r2SCAN meta-GGA gives V5Ni (P63/mmc) a volume per atom of 13.1 Å³/atom. PET-OMAD-S (machine-learned potential) gives monoclinic Hf2SiGe3 (C2, #5) (remark: without LO-TO splitting) a highest Γ-point phonon frequency of 309 cm⁻¹. HSE06 hybrid DFT gives tetragonal CsSrBi (P4/nmm, #129) a volume per atom of 50.7 Å³/atom. r2SCAN+D3(BJ) gives trigonal Ti5SSe5Te4 (P3m1, #156) a ΔHf of -1.13 eV atom⁻¹. PET-OMat-S+D3(BJ) (machine-learned potential) gives Sr3Mg2Cu2As4 (P-3m1) a ΔHf of -0.86 eV atom⁻¹. PBEsol+SOC gives tetragonal HoSe (I4/mmm, #139) (uniaxial strain ε = +2% along [100]) a magnetic moment per atom of 0.00 μ_B/atom. r2SCAN meta-GGA gives monoclinic Tl3Ga5C6 (Pm, #6) an average first-shell bond length around the Tl site of 2.308 Å. r2SCAN meta-GGA predicts that cubic CdNbF6 (Fm-3m, #225) has a volume per atom of 18.5 Å³/atom. GGA-PBEsol gives TaNb2MoCo8 (P3m1) (at 10 GPa) a lattice parameter a of 4.628 Å, a c lattice constant of 7.544 Å, a ρ of 11.09 g/cc, a nearest-neighbor distance averaged over all atoms of 2.428 Å, a minimum distance from Mo to its nearest neighbors of 2.707 Å and a maximum first-shell Mo–neighbour separation r_max of 2.825 Å. HSE06 hybrid DFT gives B31 NiSi (+1.8% [001]/[100] shear strain) a theoretical bandgap of 0.00 eV. Measurements on unstrained NiSi (Pnma) find a band gap of 0 eV (metallic, no gap). RPA@r2SCAN predicts that orthorhombic SO2 (Aea2, #41) has a ΔHf of -1.11 eV atom⁻¹. r2SCAN meta-GGA gives Sr2PbB3P3O15 (C2) (+2% uniaxial strain along [100]) (remark: doubtful) a hole conductivity effective mass (directional harmonic mean) of 1.652 m₀. MACE-MPA-0 (machine-learned potential) gives V5RuGe2 (P-4m2) an elastic stiffness constant C44 of 75.27 GPa, an isotropic Poisson ratio (VRH) of 0.298, a longitudinal sound velocity vl (polycrystalline) of 6.103 km/s, a transverse sound velocity vt of the polycrystalline aggregate of 3.275 km/s and a θD^el of 459.9 K. OFR2 predicts that tetragonal Pt2Ag3 (I4/mmm, #139) has a ΔHf of 0.00 eV atom⁻¹. SevenNet-0 (machine-learned potential) gives rhombohedral Zr3TaCr8 (R3m, #160) a volume per atom of 14.9 Å³/atom. r2SCAN meta-GGA gives tetragonal URuGa5 (P4/mmm, #123) (remark: not the ground state; doubtful) a volume per atom of 18.1 Å³/atom.